formula & space group & system & theory & remark & result & measured \\
\hline
MnO$_3$Zn$_2$ & Cc & at 300 K & r²SCAN+U & - & frequency at 50% cumulative lattice thermal conductivity for 100 nm grains 91 cm⁻¹; frequency at 90% cumulative lattice thermal conductivity for 100 nm grains 181 cm⁻¹ & - \\
Se$_5$Sr$_6$Te & C2/m & - & r²SCAN+rVV10 & - & root-mean-square displacement of Sr along one axis at 0 K 0.044 angstrom; root-mean-square displacement of Te along one axis at 0 K 0.039 angstrom; root-mean-square displacement of Se along one axis at 0 K 0.045 angstrom & - \\
Mn2Fe21B6 & Fm-3m & - & r2SCAN & - & Mn phonon band center 169 cm⁻¹; Fe phonon band center 221 cm⁻¹; B phonon band center 526 cm⁻¹ & - \\
Nd2Pt2O7 & Fd-3m & - & r2SCAN & - & frequency-pressure slope of the highest phonon mode 5.5 cm-1/GPa; Grüneisen parameter γ$_i$ of the highest-wavenumber mode 1.75; lowest mode gamma of vibrations at 50 cm-1 or higher 0.4; bulk modulus B 202 GPa & - \\
Dy2Be2GeO7 & P-421m & - & r2SCAN & - & Dy phonon band center 134 cm⁻¹; Be phonon band center 697 cm⁻¹; Ge phonon band center 316 cm⁻¹; O phonon band center 482 cm⁻¹ & - \\
Ba$_6$O$_8$Zr & Fm-3m & p-type conduction & r²SCAN + spin-orbit coupling & - & Seebeck coefficient at 600 K and a carrier concentration of 1e+18 cm⁻³ 778 uV/K; Seebeck coefficient at 600 K and a carrier concentration of 1e+19 cm⁻³ 580 uV/K; Seebeck coefficient at 600 K and a carrier concentration of 1e+20 cm⁻³ 384 uV/K; Seebeck coefficient at 600 K and a carrier concentration of 1e+21 cm⁻³ 198 uV/K & - \\
MgAu2(SO4)4 & Fdd2 & - & r2SCAN & without LO-TO splitting & highest Γ-point phonon frequency 1375 cm⁻¹ & - \\
CeOSbZn & P4/nmm & at 300 K & r2SCAN & - & frequency at 50% cumulative lattice thermal conductivity for 100 nm grains 57 cm⁻¹; frequency at 90% cumulative lattice thermal conductivity for 100 nm grains 291 cm⁻¹ & - \\
WZ AsIn & - & p-type conduction & r²SCAN + spin-orbit coupling & The undoped crystal's own electrons and holes change the coefficient by 10 μV/K or more up to 10¹⁸ per cm³ at 300 K, up to 10¹⁹ at 600 K and up to 10¹⁹ at 900 K, and the second set's often at heavier doping and lower temperature too. Those values, of which some even have their sign reversed, hang on the gap, and on giving electrons and holes the same relaxation time. r2SCAN usually makes a gap too narrow. HSE06 gives these bands a gap of 0.36 eV & Seebeck coefficient at 600 K and a carrier concentration of 1e+18 cm⁻³ -85 uV/K; Seebeck coefficient at 600 K and a carrier concentration of 1e+19 cm⁻³ 244 uV/K; Seebeck coefficient at 600 K and a carrier concentration of 1e+20 cm⁻³ 173 uV/K; Seebeck coefficient at 600 K and a carrier concentration of 1e+21 cm⁻³ 73 uV/K & - \\
Cl$_9$Cs$_3$Nb$_2$ & P6$_3$/mmc & at 300 K & r²SCAN+rVV10 & - & cubic anharmonic force as a percentage of the harmonic force at classical thermal displacements 21; 4ph percentage of the scattering rate of heat-carrying modes 13; percent of lattice heat conduction due to interband phonon tunneling 19 & - \\
MnGeTeO6 & P312 & - & r²SCAN+U & - & root mean square atomic displacement (O, ∥ c, 298 K) 0.078 angstrom; square root of the mean-square displacement (MSD) of O along an axis normal to c at 298 K 0.073 angstrom & - \\
C$_8$H$_4$O$_4$Sn & C2 & - & r²SCAN+rVV10 and r²SCAN & - & elastic constant C$_{44}$ 10.3 GPa; elastic constant C$_{55}$ 8.2 GPa; elastic constant C$_{66}$ 8.2 GPa; elastic constant C$_{15}$ 4.2 GPa; elastic constant C$_{25}$ -0.6 GPa; elastic constant C$_{35}$ -0.2 GPa & - \\
Ag$_2$HgS$_2$Se$_2$Si & Fmm2 & - & HSE06 + spin-orbit coupling & - & intrinsic Seebeck coefficient along the a axis at 600 K -237 uV/K; intrinsic Seebeck coefficient along the a axis at 900 K -155 uV/K; Seebeck tensor component S$_{bb}$ at 600 K without doping -752 uV/K; Seebeck tensor component S$_{bb}$ at 900 K without doping -532 uV/K; S$_c$ (undoped, 600 K) -932 uV/K; S$_c$ (undoped, 900 K) -619 uV/K & - \\
In$_2$Te$_3$ & I4$_1$md & p-type conduction & r²SCAN + spin-orbit coupling & - & Seebeck coefficient at room temperature and a carrier concentration of 1e+18 cm⁻³ 393 uV/K; Seebeck coefficient at room temperature and a carrier concentration of 1e+19 cm⁻³ 208 uV/K; Seebeck coefficient at room temperature and a carrier concentration of 1e+20 cm⁻³ 86 uV/K; Seebeck coefficient at room temperature and a carrier concentration of 1e+21 cm⁻³ 38 uV/K & - \\
BeCd$_3$O$_4$ & Pmn2$_1$ & free carriers (electrons) & HSE06 + spin-orbit coupling & - & maximum PF/τ at room temperature 2.0 ×10¹⁰ W/(m K² s); maximum PF/τ at 600 K 5.6 ×10¹⁰ W/(m K² s); maximum PF/τ at 900 K 10 ×10¹⁰ W/(m K² s) & - \\
B2 DyMg & - & - & r2SCAN & - & RMS Fermi speed 0.37 ×10⁶ m/s; Allen–Dynes logarithmically averaged phonon energy 10 meV; root-mean-square phonon energy ħω_2 weighted by electron–phonon coupling 16 meV; λ⟨ω²⟩ 130 meV²; phonon energy at 50% of the integrated e-ph coupling strength λ 8.7 meV; highest phonon energy ħω_max 28 meV & - \\
SeTe & P1 & p-type conduction & HSE06 + spin-orbit coupling & - & maximum PF/τ at room temperature 26 ×10¹⁰ W/(m K² s); maximum PF/τ at 600 K 68 ×10¹⁰ W/(m K² s); maximum PF/τ at 900 K 100 ×10¹⁰ W/(m K² s) & - \\
CdCsGdTe$_3$ & Cmcm & - & r²SCAN+rVV10 & - & formation energy relative to the convex hull 0.0 meV per atom; atomisation energy per atom 3.61 eV/atom; crystallographic density D$_x$ 5.83 g/cm³; DFT+SOC formation energy -1.289 eV/atom & density 5.829 g/cm³ (orthorhombic, X-ray density) \\
LuGaO3 & P63/mmc & - & r2SCAN & - & average LO phonon energy 61 meV & - \\
FeMgO$_{14}$P$_4$V & P1 & - & r²SCAN+U and HSE06 & - & strongest infrared line wavenumber 1151 cm⁻¹; integrated intensity of the strongest infrared absorption band 3669 km/mol; total IR intensity 19493 km/mol; highest LO frequency of the IR-active modes 1286 cm⁻¹ & - \\
La$_3$O$_7$Ta & Cmmm & - & r2SCAN & has imaginary modes; without LO-TO splitting & highest Γ-point phonon frequency 714 cm⁻¹ & - \\
half-Heusler MgPdSb & F-43m & - & r2SCAN & - & mean linear CTE at room temperature 13.4 ppm/°C; average linear thermal expansion coefficient between 300 and 1000 K 14.0 ppm/°C; α$_L$ (full QHA, 300 K) 14.5 ppm/°C; electronic component α$_e$ of the coefficient of thermal expansion 0.1 ppm/°C; average Gruneisen parameter at room temperature 1.86; thermal pressure coefficient γ$_V$ at room temperature 3.5 MPa/K & - \\
CaO$_6$Pb$_2$U & P2$_1$/c & free carriers (electrons) & r²SCAN + spin-orbit coupling & The undoped crystal's own electrons and holes change the coefficient by 10 μV/K or more up to 10¹⁸ per cm³ at 900 K, and the second set's often at heavier doping and lower temperature too. Those values hang on the gap, and on giving electrons and holes the same relaxation time. r2SCAN usually makes a gap too narrow. HSE06 gives these bands a gap of 3.03 eV; The electrons are so heavy that they may hop rather than move in bands, which the calculation assumes & Seebeck coefficient at 600 K and a carrier concentration of 1e+18 cm⁻³ -821 uV/K; Seebeck coefficient at 600 K and a carrier concentration of 1e+19 cm⁻³ -622 uV/K; Seebeck coefficient at 600 K and a carrier concentration of 1e+20 cm⁻³ -424 uV/K; Seebeck coefficient at 600 K and a carrier concentration of 1e+21 cm⁻³ -221 uV/K & - \\
Lu$_3$O$_7$Ru & Amm2 & at 300 K & r2SCAN & - & phonon frequency below which 50% of the heat is carried 48 cm⁻¹; phonon frequency below which 90% of the heat is carried 202 cm⁻¹ & - \\